Simulation summary

* interstitial F atom at the CoSi(001) (B20) / Ru(0001) coincidence heterointerface, one solute atom per 0.96 nm², with Ru strained 2.5% and -1.4% to fit a 5:15 surface-cell match at 11.6° rotation: r²SCAN (remark: not checked against measurements; an idealized interface, with no sites tried inside the Ru; r2SCAN probably overstates its magnetism; may not be fully relaxed; the host has moments that may be an artifact; the interface was relaxed in a higher electronic state; the conductor would break within itself first) free-surface segregation energy from an interstitial site in bulk CoSi (negative if bound) (solute on the Ru fracture surface) -5.79 eV